1. hydroxylated α-quartz SiO2(0001) (9.7 geminal OH/nm²), C atom (bonded to 3 H and Al; one of 2 alike) of intact adsorbed AlMe2Cl, surface coverage 0.70 nm⁻²: r2SCAN+rVV10 minimum C–H bond length 1.09 angstrom, max. C-H bond distance 1.10 angstrom, carbon–aluminum bond length 1.95 angstrom, Δz above the uppermost heavy atom of the adsorbate-free surface 2.7 angstrom
2. bare Ru(0001), C atom (bonded to 3 H and C) of intact adsorbed Pt(MeCp)Me3, coverage 0.99 per nm²: r2SCAN+rVV10 (remark: partly dissociated, with a bond stretched by over 18%; at best metastable, as a reacted form is lower) minimum C–H bond length 1.09 angstrom, max. C-H bond distance 1.10 angstrom, internuclear distance of the carbon-carbon bond 1.49 angstrom, Δz above the uppermost heavy atom of the adsorbate-free surface 3.5 angstrom
3. half-monolayer (2×1) phase of O in triply coordinated sites on Mo(110), C atom (bonded to 2 H and C, and to 2 Mo of the surface) of intact adsorbed C2H4, surface coverage 0.89 nm⁻²: r2SCAN+rVV10 (remark: a bond of the surface opens) minimum C–H bond length 1.09 angstrom, max. C-H bond distance 1.10 angstrom, internuclear distance of the carbon-carbon bond 1.50 angstrom, shortest C–Mo bond length to the surface 2.20 angstrom, d_max(C–Mo) to the surface 2.47 angstrom, Δz above the uppermost heavy atom of the adsorbate-free surface 0.9 angstrom
4. clean a-Al2O3 slab, C atom (bonded to 3 H and Al; one of 2 alike) of intact adsorbed AlMe2Cl, surface coverage 0.90 nm⁻²: r2SCAN+rVV10 (remark: one small patch, and a learned potential made the glass; at best metastable, as a reacted form is lower) minimum C–H bond length 1.09 angstrom, max. C-H bond distance 1.10 angstrom, carbon–aluminum bond length 1.94 angstrom, Δz above the uppermost heavy atom of the adsorbate-free surface 2.3 angstrom